| Formula | Symmetry | Case | Theory | Remark | Result |
|---|---|---|---|---|---|
| fluorine adatom layer on (110)-oriented tetragonal-phase MoSi$_{2}$ with Mo/Si surface termination | - | surface cell area 1.25 nm² | RPBE//rev-vdW-DF2 | not checked against measurements; at best metastable in rev-vdW-DF2 | average formation energy per adsorbate with respect to F$_{2}$ gas, 16.8 adsorbates/nm² -2.77 eV |
| aniline adsorbed on amorphous SiO2 with 2.1 OSiMe3 and 2.1 OH per nm² | - | 0.69 intact molecules per nm² | r2SCAN+rVV10 | distant slab atoms move, so it may depend on the cell's size; one small patch, and a learned potential made the glass; the surface is metastable, as it has a lower form | smallest H-acceptor separation among surface-donated O-H···N hydrogen bonds 1.73 angstrom; largest Δd(C-N) on adsorption 0.020 angstrom; largest Δd(N-H) on adsorption 0.010 angstrom |
| 4H-SiC | P63mc | Si on C's site next to interstitial F, 4H polytype, charge +1, Cs symmetry, local vibrational mode: the highest of 2, in a phonon gap | DFT (r2SCAN) | its lab check passed, but had no case like this | ²⁸Si→³⁰Si isotope shift of the harmonic frequency for the defect's Si atom -5.9 cm^-1 |
| an O vacancy near the interface of orthorhombic Hf0.5Zr0.5O2(100) on amorphous SiO2 | - | 3.0 Å into the amorphous SiO2 from interface 1, at a site bonded to 2 Si | DFT (r2SCAN) | one site in one model; the same calculation in HSE06 missed its lab check | U_eff (q = +1) -0.67 eV |